Computed values

PBE0 predicts that Mg on Hf's site next to Y on Hf's site in HfO2 (Pca21) (remark: the host may rearrange around Mg_Hf(0)) has a binding energy (positive if they attract) (Mg_Hf(0) + Y_Hf(-1) → Mg_Hf–Y_Hf(-1)) of 0.74 eV.